Formula  Symmetry  System  Functional  Remark  Result
Li4SbNbO6  C2, No. 5  -  GGA-PBE  doubtful  directionally averaged hole effective mass (harmonic mean) 1.674 m_e
Zn2PCl  P3m1  -  PBE+D3(BJ)  -  ΔH_f -0.43 eV atom⁻¹
AgNiPBr  R3m  at 4.5 GPa  PW91  -  electronic DOS in a window of about ±0.2 eV centered on the Fermi energy 0.657 states/eV per atom; average band velocity magnitude at E_F 3.040 10⁵ m/s
cobalt palladium silicide Co2Pd3Si10  I4/mmm, No. 139  +1.6% biaxial strain in the (001) plane  r²SCAN  doubtful  ΔE vs. the undeformed cell 2.071 meV/atom
Al2GaP2As  P3m1, No. 156  -  GGA-PBEsol  -  elastic constant C33 160.6 GPa; elastic constant C44 39.64 GPa; Poisson's ratio from the Hill-averaged bulk and shear moduli 0.264; H_V (empirical estimate) 6.853 GPa; longitudinal wave speed c_L in a polycrystal 6.438 km s⁻¹; isotropic aggregate V_S 3.648 km s⁻¹
LuAu2B2C  I4/mmm, No. 139  -  PET-OMat-S (machine-learned potential)  without LO-TO splitting  ω_max(Γ) 1460 1/cm
indium gallium aluminum nitride In4Ga3AlN8  Pm, No. 6  -  HSE06@PBE  -  calculated band-gap energy 1.52 eV
Ga3P2As  P3m1, No. 156  +0.75% uniaxial strain along [0001]  DFT-LDA  -  cell parameter a 3.856 Å; c 9.531 Å; crystallographic density D_x 4.682 g/cm^3; ⟨d_NN⟩ 2.354 Å; minimum first-shell distance around As 2.390 Å; longest center-to-vertex distance in the As coordination polyhedron 2.432 Å